Calculated properties

[CuBr(H2O)4]⁺(aq), square pyramidal, doublet by B3LYP-D4/C-PCM with no outer waters -> copper–bromine bond length 2.416 Å, distance from Cu to the nearest coordinated water oxygen 2.015 Å, maximum Cu–O(water) bond length 2.258 Å